DFT results

- LiMgCl2Br (space group P2_1/m, monoclinic), neutral missing Li atom, 30 atoms/cell: r2SCAN average outward breathing displacement of the defect's nearest neighbours 0.060 Å, maximum change in position of a host atom 0.253 Å
- SrRhGe3 (space group I4mm, tetragonal), neutral antisite Ge on the Rh sublattice, 25 atoms/cell: r2SCAN average outward breathing displacement of the defect's nearest neighbours 0.152 Å, maximum change in position of a host atom 0.159 Å
- Fe2Pt9Ag (space group P4/mmm, tetragonal), neutral missing Ag atom, 48 atoms/cell: PBEsol average outward breathing displacement of the defect's nearest neighbours -0.067 Å, maximum change in position of a host atom 0.082 Å
- CrRuFeGe (space group R3m, rhombohedral), neutral missing Cr atom, 32 atoms/cell: PBEsol average outward breathing displacement of the defect's nearest neighbours 0.044 Å, maximum change in position of a host atom 0.060 Å
- Li2CrF6 (space group P4_2/mnm, tetragonal), neutral missing Li atom, 36 atoms/cell: PBEsol average outward breathing displacement of the defect's nearest neighbours 0.079 Å, maximum change in position of a host atom 0.139 Å
- ZrTi2TaGe2 (space group P4mm, tetragonal), neutral missing Ti atom, 24 atoms/cell: r2SCAN average outward breathing displacement of the defect's nearest neighbours -0.091 Å, maximum change in position of a host atom 0.215 Å
- La2Pd4GaAs3 (space group P-4m2, tetragonal), neutral antisite As on the Pd sublattice (site 2 of 3), 30 atoms/cell: r2SCAN average outward breathing displacement of the defect's nearest neighbours 0.231 Å, maximum change in position of a host atom 0.398 Å
- V2SnO6 (space group P-31m), neutral V vacancy, 27-atom cell: r2SCAN average outward breathing displacement of the defect's nearest neighbours 0.083 Å, maximum change in position of a host atom 0.303 Å
- Mg9LaY2 (space group C2/m, monoclinic), neutral antisite Mg on the Y sublattice, 36 atoms/cell: r2SCAN average outward breathing displacement of the defect's nearest neighbours -0.002 Å, maximum change in position of a host atom 0.102 Å
- K3TeH (space group Pm-3m, cubic), neutral missing K atom, 40 atoms/cell: r2SCAN average outward breathing displacement of the defect's nearest neighbours 0.102 Å, maximum change in position of a host atom 0.225 Å
- Zr8Ga4CN3 (space group P-3m1), neutral Zr vacancy (site 4 of 4), 48-atom cell: r2SCAN average outward breathing displacement of the defect's nearest neighbours 0.142 Å, maximum change in position of a host atom 0.520 Å
- Ca2LaAlN (space group P4/mmm, tetragonal), neutral missing Al atom, 30 atoms/cell: r2SCAN average outward breathing displacement of the defect's nearest neighbours 0.077 Å, maximum change in position of a host atom 0.108 Å
- Sr5Ga5Bi (space group P-6m2, hexagonal), neutral antisite Bi on the Ga sublattice (12-fold site), 33 atoms/cell: r2SCAN average outward breathing displacement of the defect's nearest neighbours 0.129 Å, maximum change in position of a host atom 0.281 Å
- PtPd2Ni5 (space group Pmm2, orthorhombic), neutral antisite Pd on the Pt sublattice, 32 atoms/cell: r2SCAN average outward breathing displacement of the defect's nearest neighbours 0.007 Å, maximum change in position of a host atom 0.046 Å
- RaHfO3 (space group Pm-3m, cubic), neutral missing Ra atom, 35 atoms/cell: r2SCAN average outward breathing displacement of the defect's nearest neighbours 0.072 Å, maximum change in position of a host atom 0.077 Å
- WMoSTe3 (space group P3m1, trigonal), neutral missing W atom (next to 3 S and 3 Te), 48 atoms/cell: r2SCAN+rVV10 average outward breathing displacement of the defect's nearest neighbours 0.014 Å, maximum change in position of a host atom 0.402 Å
- Ti4WAl2C3 (space group R3m, rhombohedral), neutral antisite Al on the W sublattice, 40 atoms/cell: r2SCAN average outward breathing displacement of the defect's nearest neighbours -0.005 Å, maximum change in position of a host atom 0.041 Å
- Mg4La2IrCu (space group Amm2, orthorhombic), neutral missing Mg atom (next to 1 Cu, 2 Ir, 5 La and 4 Mg), 24 atoms/cell: r2SCAN average outward breathing displacement of the defect's nearest neighbours -0.002 Å, maximum change in position of a host atom 0.156 Å
- Ag2CuAl4 (space group Imm2), neutral Ag vacancy (next to 2 Ag, 9 Al and 1 Cu), 35-atom cell: r2SCAN average outward breathing displacement of the defect's nearest neighbours -0.059 Å, maximum change in position of a host atom 0.121 Å
- RuNi6Zn (space group P4/mmm, tetragonal), neutral missing Ni atom (next to 8 Ni and 4 Zn), 32 atoms/cell: r2SCAN average outward breathing displacement of the defect's nearest neighbours -0.014 Å, maximum change in position of a host atom 0.066 Å
- CrRhPtPd (space group Pm, monoclinic), neutral missing Pd atom, 32 atoms/cell: r2SCAN average outward breathing displacement of the defect's nearest neighbours -0.033 Å, maximum change in position of a host atom 0.074 Å
- Al6As5Sb (space group C222, orthorhombic), neutral antisite Sb on the Al sublattice (next to 4 As), 24 atoms/cell: r2SCAN average outward breathing displacement of the defect's nearest neighbours 0.261 Å, maximum change in position of a host atom 0.267 Å
- MnCu3Te4 (space group P-43m, cubic), neutral missing Cu atom, 32 atoms/cell: PBEsol average outward breathing displacement of the defect's nearest neighbours -0.298 Å, maximum change in position of a host atom 0.311 Å
- LaY4Se5 (space group R-3m, rhombohedral), neutral missing Se atom (site 3 of 3), 30 atoms/cell: r2SCAN average outward breathing displacement of the defect's nearest neighbours -0.035 Å, maximum change in position of a host atom 0.059 Å
- Hf2Ti6C5 (space group Cm), neutral Ti vacancy (site 3 of 4), 26-atom cell: r2SCAN average outward breathing displacement of the defect's nearest neighbours 0.109 Å, maximum change in position of a host atom 0.147 Å
- Ni6In2C (space group Fm-3m, cubic), neutral missing In atom, 36 atoms/cell: r2SCAN average outward breathing displacement of the defect's nearest neighbours -0.046 Å, maximum change in position of a host atom 0.078 Å
- MgPt3 (space group Cmmm, orthorhombic), neutral antisite Mg on the Pt sublattice (next to 4 Mg and 8 Pt), 32 atoms/cell: r2SCAN average outward breathing displacement of the defect's nearest neighbours 0.005 Å, maximum change in position of a host atom 0.099 Å
- MgLa2Y (space group C2/m), neutral Y vacancy, 32-atom cell: r2SCAN average outward breathing displacement of the defect's nearest neighbours -0.028 Å, maximum change in position of a host atom 0.300 Å
- NbMoN2 (space group Pmma), neutral Mo vacancy, 32-atom cell: r2SCAN average outward breathing displacement of the defect's nearest neighbours 0.049 Å, maximum change in position of a host atom 0.080 Å
- CsFeS2O8 (space group P-3, trigonal), neutral missing O atom (2-fold site), 36 atoms/cell: HSE06 (remark: not the ground state) average outward breathing displacement of the defect's nearest neighbours -0.282 Å, maximum change in position of a host atom 0.453 Å
- SrPt4ZnSb (space group P-1), neutral Pt vacancy (4-fold site), 42-atom cell: r2SCAN average outward breathing displacement of the defect's nearest neighbours -0.001 Å, maximum change in position of a host atom 0.072 Å
- FeCoPtNi5 (space group P4/mmm, tetragonal), neutral missing Ni atom (next to 4 Fe and 8 Ni), 32 atoms/cell: PBEsol average outward breathing displacement of the defect's nearest neighbours -0.026 Å, maximum change in position of a host atom 0.032 Å